Computed values

Compound & Case & Method & Remark & Indium-115 quadrupolar coupling C_Q [MHz] \\
\hline
a-InGaZnO4 (cooling rate 3 K/ps) & In atom (bonded to 5 O and 1 H; to 6 O without the defect; 1.98 Å from the defect) at an O vacancy holding two H (charge 0; as two H on metals; the missing O was bonded to 2 In and 1 Ga; nearest metals Ga at 1.9 Å, In at 2.0 Å, In at 2.5 Å, Zn at 3.1 Å and Ga at 3.4 Å) & HSE06 on r²SCAN geometries & such values missed their lab check, which had only other elements; a learned potential made the glass & -159 \\